Formula; Functional; Result
oxygen on Ce(111) at -3% strain; PET-MAD (a learned potential); "adsorption energy E_ads of O at 1/4 monolayer -6.48 eV; differential O adsorption energy from 1/4 to 1/2 ML -6.39 eV; differential O chemisorption energy (1/2 → 1 ML) -4.90 eV; vertical vibrational frequency of oxygen at a coverage of 1/4 monolayer 327 cm⁻¹"
oxygen on Pt(111) at +3% strain; BEEF-vdW (VASP); "adsorption energy E_ads of O at 1/4 monolayer -1.28 eV; differential O adsorption energy from 1/4 to 1/2 ML -0.833 eV; ΔΦ at 1/4 ML 0.22 eV; vertical vibrational frequency of oxygen at a coverage of 1/4 monolayer 390 cm⁻¹"
oxygen on a monolayer of Cu on Rh on Ru(0001) at +1% strain; PET-MAD (a learned potential); "adsorption energy E_ads of O at 1/4 monolayer -2.99 eV; differential O adsorption energy from 1/4 to 1/2 ML -2.05 eV; differential O chemisorption energy (1/2 → 1 ML) -0.531 eV; vertical vibrational frequency of oxygen at a coverage of 1/4 monolayer 372 cm⁻¹"
oxygen on +1%-strained Ti_ML/Pt(111); PET-MAD (a learned potential); "adsorption energy E_ads of O at 1/4 monolayer -6.74 eV; differential O adsorption energy from 1/4 to 1/2 ML -6.71 eV; differential O chemisorption energy (1/2 → 1 ML) -6.01 eV; vertical vibrational frequency of oxygen at a coverage of 1/4 monolayer 499 cm⁻¹"